DFT results

Li3NpS4 in Pmmm
functional: HISS
D(E) averaged from about 0.4 eV below to about 0.4 eV above E_F: 0.146 states/eV per atom
near-E_F spin polarization: 99.95 %
maximum site-projected spin moment: 2.728 Bohr magnetons

NbNiGe in Pnma, ε_biax = +1% in the (001) plane
functional: DFT-PBEsol
D(E) averaged from about 0.4 eV below to about 0.4 eV above E_F: 0.611 states/eV per atom
energy difference ΔE with respect to the unstrained lattice: 2.762 meV atom⁻¹
average in-plane stress (σ_xx + σ_yy)/2 (tensile > 0): 3.274 GPa

TiCoIrCu in P4222
functional: r2SCAN+rVV10
D(E) averaged from about 0.4 eV below to about 0.4 eV above E_F: 0.682 states/eV per atom
near-E_F spin polarization: -39.71 %
maximum site-projected spin moment: 1.643 Bohr magnetons

HfZrTiWS8 in P2/m
functional: r2SCAN+rVV10
D(E) averaged from about 0.4 eV below to about 0.4 eV above E_F: 0.362 states/eV per atom

Ti5Pb3 in P63/mcm, +2.4% uniaxial strain along [0001]
functional: mBEEF
D(E) averaged from about 0.4 eV below to about 0.4 eV above E_F: 0.980 states/eV per atom

Sc3Zn4Si4 in Immm
functional: vdW-DF3-opt1
D(E) averaged from about 0.4 eV below to about 0.4 eV above E_F: 0.469 states/eV per atom

ordered In0.75Al0.25Sb in P-1, 42% unlike-species pairs, C2/m ordering
functional: DFT-PBEsol
D(E) averaged from about 0.4 eV below to about 0.4 eV above E_F: 0.564 states/eV per atom

HfRuRhIn in P4/nmm
functional: DFT (LDA)
remark: doubtful
D(E) averaged from about 0.4 eV below to about 0.4 eV above E_F: 0.251 states/eV per atom

Nb3SnS5Se3 in P3m1
functional: GFN1-xTB (tight binding)
remark: doubtful: it relaxed to a cell whose proportions differ from the given one's by over 8%
D(E) averaged from about 0.4 eV below to about 0.4 eV above E_F: 0.885 states/eV per atom

Fe7InCN in F-43m
functional: DFT-r2SCAN
D(E) averaged from about 0.4 eV below to about 0.4 eV above E_F: 0.707 states/eV per atom
near-E_F spin polarization: -56.77 %
maximum site-projected spin moment: 3.155 Bohr magnetons

PdSe2 in Pa-3, at 4 GPa
functional: DFT-PBEsol
D(E) averaged from about 0.4 eV below to about 0.4 eV above E_F: 0.549 states/eV per atom

Mg5CoNi2O8 in P4/mmm
functional: OFR2
remark: not the ground state
D(E) averaged from about 0.4 eV below to about 0.4 eV above E_F: 0.246 states/eV per atom
near-E_F spin polarization: -46.17 %
maximum site-projected spin moment: 2.080 Bohr magnetons